Calculated properties

fifth transition state in the aqueous cleavage of the Si-N bond of Si(NH2)3-NHSiF3 (a cluster model of silicon nitride) by HF with H3O⁺, 3 further explicit waters, etchant at 1 mol/L, its parts already together, associative path; at this point: 2 H transfers; ωB97M-V/SMD//B3LYP-D4; WBI of the Si–N bond to the leaving group: 0.40; IAO charge on the central Si atom: 1.79 e; net atomic charge of the leaving N from IAO population analysis: -1.01 e
third intermediate in the aqueous cleavage of the Si-N bond of Si(NHSiH3)3-NH2 (a cluster model of silicon nitride) by water (helped by H3PO4), 3 further explicit waters, etchant at 1 mol/L, associative path; at this point: adduct; ωB97M-V/SMD//B3LYP-D4; WBI of the Si–N bond to the leaving group: 0.44; IAO charge on the central Si atom: 1.69 e; net atomic charge of the leaving N from IAO population analysis: -0.74 e
second intermediate in the aqueous cleavage of the Si-N bond of Si(NHSiH3)2F-NHSiH3 (a cluster model of silicon nitride) by NH2OH (by its O), 3 further explicit waters, etchant at 1 mol/L, associative path; at this point: adduct; ωB97M-V/SMD//B3LYP-D4; WBI of the Si–N bond to the leaving group: 0.79; IAO charge on the central Si atom: 1.78 e; net atomic charge of the leaving N from IAO population analysis: -1.16 e; Wiberg bond index of the newly formed Si–O bond: 0.54
the third intermediate in the aqueous cleavage of the Si-N bond of SiF3-NH2 (a cluster model of silicon nitride) by HF, 3 further explicit waters, etchant at 1 mol/L, associative path; at this point: adduct; ωB97M-V/SMD//B3LYP-D4; WBI of the Si–N bond to the leaving group: 0.45; IAO charge on the central Si atom: 1.99 e; net atomic charge of the leaving N from IAO population analysis: -0.77 e; Wiberg bond index of the newly formed Si–O bond: 0.41
first intermediate in the aqueous cleavage of the Si-N bond of Si(OSi(OH)3)(OH)2-NHSiH3 (a cluster model of nitride with silica on it) by HF2⁻, 3 further explicit waters, etchant at 1 mol/L, associative path; at this point: adduct; ωB97M-V/SMD//B3LYP-D4; WBI of the Si–N bond to the leaving group: 0.72; IAO charge on the central Si atom: 1.86 e; net atomic charge of the leaving N from IAO population analysis: -1.18 e; Wiberg bond index of the newly formed Si–F bond: 0.41